Simulation summary

Mn4Fe4Co (No. 139) by DFT-r2SCAN => density of states within about 0.2 eV of the Fermi level 0.762 states/eV per atom, spin polarisation near the Fermi level 50.59 %, largest spin moment on one atom 2.196 μB
Mo3RuCN (No. 44), ε_[100] = +0.5%, uniaxial by DFT-PBEsol (remark: doubtful: the average over energy may be far from the value at the Fermi level itself, and can even change the other way) => density of states within about 0.2 eV of the Fermi level 0.657 states/eV per atom
trinickel tetraselenide (Ni3Se4) (No. 166) by TM => density of states within about 0.2 eV of the Fermi level 0.414 states/eV per atom
In3Al2N4As (No. 44), +1.6% biaxial strain parallel to (001) by DFT-r2SCAN => density of states within about 0.2 eV of the Fermi level 0.079 states/eV per atom, energy relative to the unstrained cell 3.617 meV/atom, mean in-plane stress, positive in tension 2.345 GPa
K2TaRuO6 (Fm-3m) by DFT (LDA) (remark: not the ground state) => density of states within about 0.2 eV of the Fermi level 0.550 states/eV per atom, largest spin moment on one atom 0.000 μB
cubic perovskite barium ruthenium trioxide by vdW-DF-C09 => density of states within about 0.2 eV of the Fermi level 0.644 states/eV per atom, spin polarisation near the Fermi level 4.99 %, largest spin moment on one atom 0.936 μB
MnRh5Cu2 (No. 139), (100) biaxial strain, ε∥ = +1.6%, ε⊥ = 0 by HSEsol => density of states within about 0.2 eV of the Fermi level 0.671 states/eV per atom, spin polarisation near the Fermi level 28.41 %, largest spin moment on one atom 4.236 μB
PtAg (No. 166), -0.5% biaxial strain parallel to (0001) by DFT (LDA) => density of states within about 0.2 eV of the Fermi level 0.708 states/eV per atom, mean Fermi velocity 5.136 10⁵ m/s
TiPd2Au4 (No. 12) by DFT-PBEsol => density of states within about 0.2 eV of the Fermi level 0.510 states/eV per atom
Ti4CrCN4 (No. 107) by DFT-PBEsol => density of states within about 0.2 eV of the Fermi level 0.356 states/eV per atom, spin polarisation near the Fermi level -5.45 %, largest spin moment on one atom 2.264 μB
FeAuSb4 (No. 10) by DFT-r2SCAN => density of states within about 0.2 eV of the Fermi level 0.440 states/eV per atom
1T-palladium ditelluride by DFT-PBEsol => density of states within about 0.2 eV of the Fermi level 0.496 states/eV per atom, mean Fermi velocity 6.366 10⁵ m/s
La2CoNiCu2Si4 (No. 99), +3% biaxial strain parallel to (110) by DFT-r2SCAN (remark: doubtful) => density of states within about 0.2 eV of the Fermi level 0.510 states/eV per atom
Sr3BiO6 (No. 148), +1% uniaxial deformation along [0001], cell otherwise fixed by DFT (LDA) (remark: doubtful: the average over energy may be far from the value at the Fermi level itself, and can even change the other way) => density of states within about 0.2 eV of the Fermi level 1.121 states/eV per atom
Ti2NbSe3Te3 (P3m1), on the lattice of Hf2NbSe3Te3 by r2SCAN+rVV10 => density of states within about 0.2 eV of the Fermi level 0.596 states/eV per atom
Co2AuCu2In (No. 156), at a pressure of 4 GPa by DFT-PBEsol => density of states within about 0.2 eV of the Fermi level 1.019 states/eV per atom, spin polarisation near the Fermi level -60.38 %, largest spin moment on one atom 1.117 μB
Ru3Pt2Ag (Cm), +1% biaxial strain in the (001) plane by DFT-PBEsol => density of states within about 0.2 eV of the Fermi level 1.173 states/eV per atom, energy relative to the unstrained cell 4.496 meV/atom, mean in-plane stress, positive in tension 4.895 GPa
ZrTi2N3 (No. 139), ε_[110] = -1.5%, uniaxial by MVS => density of states within about 0.2 eV of the Fermi level 0.372 states/eV per atom
Ge7C3 (No. 8), at the lattice parameters of Si7C3 by DFT-r2SCAN (remark: doubtful) => density of states within about 0.2 eV of the Fermi level 0.108 states/eV per atom
Rh7Tl (No. 225) by DFT (LDA) => density of states within about 0.2 eV of the Fermi level 1.146 states/eV per atom
Ta2Ir5Mn (No. 38) by vdW-DF-cx => density of states within about 0.2 eV of the Fermi level 0.584 states/eV per atom, spin polarisation near the Fermi level -16.59 %, largest spin moment on one atom 2.560 μB
bismuth monotelluride (BiTe) (No. 225) by rSCAN (remark: doubtful) => density of states within about 0.2 eV of the Fermi level 0.804 states/eV per atom
Nb2Ta3Mo4 (No. 164), at the lattice parameters of Nb2W3Mo4 by DFT-HSE06 => density of states within about 0.2 eV of the Fermi level 0.594 states/eV per atom
NaFeP (No. 129) by DFT (LDA) => density of states within about 0.2 eV of the Fermi level 0.401 states/eV per atom